DFT results

Q: What does rVV10 give for Ti₂SSeTe₂ in No. 156 (remark: without LO-TO splitting)?
A: The top zone-centre optical mode is 320 cm⁻¹.